First-principles data

| formula | symmetry | system | theory | result | expt. |
|---|---|---|---|---|---|
| 24R-SiC | - | under +3.6% shear between [0001] and [11̄00] | GFN1-xTB (tight binding) | hole effective mass m_h* harmonically averaged over directions 0.918 m0 | unstrained SiC (4H, P63mc): hole mass 1 m_e (density-of-states) |
| cubic In₃BP₄ | P4̄3m | at 1 gigapascals | PET-MAD-S 1.6 (machine-learned potential) | volume 21 Å³ per atom | - |
| Mg4Zn3O7 | Imm2 | +2% biaxial strain in the (010) plane | AM05 | calculated direct band gap 2.197 eV | - |
| orthorhombic Ti₃TaSi₄ | Pmmm | at 1.5 gigapascals | LAK | density of states within about 0.2 eV of the Fermi energy 0.521 states/eV per atom | - |
| PdNi3Ge4 | Pm | -3% uniaxial strain along [100] | LAK | calculated electronic band gap 0.0 eV | - |
| AlN | - | nanosheet | rSCAN | calculated direct band gap 4.111 eV | - |
| trigonal InAl₂N₃ | P3̄m1 | - | GGA-PBEsol | single-crystal elastic constant C33 531.0 GPa; single-crystal elastic constant C44 138.1 GPa; polycrystalline Poisson's ratio ν (Hill average) 0.225; longitudinal wave velocity of the polycrystalline aggregate 8.495 km/s; transverse elastic wave velocity in the polycrystal 5.060 km/s; Θ_D (elastic) 782.0 K | - |
| hexagonal In₄O₄SeS | P6̄m2 | +0.5% (0001) biaxial strain | GGA-PBEsol | volume 15 Å³ per atom | - |
| VTaC2 | P4/mmm | - | GGA-PBE | E_form -0.5 eV atom⁻¹ | - |
| rhombohedral AlGaSb₂ | R3m | under +3.38% shear between [11̄00] and [112̄0] | GGA-PBE | frequency of the lowest Γ-point optical mode (negative values denote imaginary frequencies) 46.81 cm⁻¹ | - |
| tetragonal Zr₃HfO₈ | I4/mmm | - | r²SCAN | E_form -3.7 eV atom⁻¹ | - |
| monoclinic SnGe₂SiO₈ | C2/m | [001] axis strained uniaxially by +1% | PBE+D3(BJ) | hole effective mass m_h* harmonically averaged over directions 1.476 m0 | - |